{"compound": "an O vacancy near the interface of amorphous Al2O3 on amorphous SiO2", "system": "5.2 Å into the amorphous Al2O3 from interface 1", "method": "TASK", "remark": "one site in one model; includes a wider rearrangement of the stack; the carrier is trapped on other atoms nearby; the same calculation in HSE06 missed its lab check", "thermodynamic transition level ε(0/-2) relative to the valence band maximum of amorphous Al2O3 [eV]": 4.78}